Calculated properties

RPBE on r2SCAN geometries predicts that In_Mo in a-Mo₂C (averaged over sites) (remark: not checked against measurements; a learned potential made the glass; sites were chosen for an easy hop of the host's atom) has a defect-pair binding energy with a neighbouring V_Mo (positive: attractive, negative: repulsive) of 0.53 eV.